DFT results

CdTi₂Si₂N₅ (space group R3̄m, no. 166)
functional: r²SCAN+rVV10, from the optical spectrum
plasma frequency ωp of the free electrons: 4.08 eV

RbNb₃S₆ (space group P3̄m1, no. 164), wavelength: 555, thickness: 200
functional: r²SCAN, from the optical spectrum
plasma frequency ωp of the free electrons: 2.29 eV

Ca2MgTl3 (space group P4/mmm), wavelength: 250, thickness: 10
functional: PBE, from the optical spectrum
plasma frequency ωp of the free electrons: 6.24 eV

ThMo₂Si₂C (space group P4/mmm, no. 123)
functional: r²SCAN, from the optical spectrum
plasma frequency ωp of the free electrons: 3.89 eV

Sc₂TiIrPt₂ (space group P4mm, no. 99), wavelength: 633, thickness: 10
functional: PBEsol, from the optical spectrum
plasma frequency ωp of the free electrons: 4.42 eV

TlNi₂S₂ (space group I4/mmm, no. 139)
functional: r²SCAN, from the optical spectrum
plasma frequency ωp of the free electrons: 3.43 eV

Y3Sc6Tl2PbC3 (space group P4/mmm), wavelength: 633, thickness: 10
functional: r²SCAN, from the optical spectrum
plasma frequency ωp of the free electrons: 1.72 eV

CaCuGa₃ (space group I4mm, no. 107)
functional: r²SCAN, from the optical spectrum
plasma frequency ωp of the free electrons: 6.49 eV